{"formula": "ordered CdS0.25Se0.75", "sg": "Amm2", "case": "neutral cadmium monovacancy (next to 2 S and 2 Se), 32-site supercell", "xc": "HSE06 hybrid DFT", "calculated maximum gap around the Fermi energy [eV]": 1.730, "calculated highest occupied to lowest unoccupied eigenvalue gap [eV]": 0.000}